Task: estimate the HSE06 result for interstitial H near the interface of Si3N4 with GaN of either polarity (1.0 Å into the amorphous Si3N4 from interface 1, the Ga face, (0001), of GaN against Si3N4, bonded to 1 N at charge +1, bonded to 1 Si at charge -1) (remark: one site in one model; the defect moves or rebonds away from this site; this method missed its lab check).
Answer: E(+1/-1) − EV, with EV of GaN 2.90 eV, trap depth below the GaN conduction band edge, +1/-1 transition 0.31 eV, defect level (+1/-1) above EV of a-Si3N4 2.40 eV and (+1/-1) charge transition level below the CBM of amorphous Si3N4 2.05 eV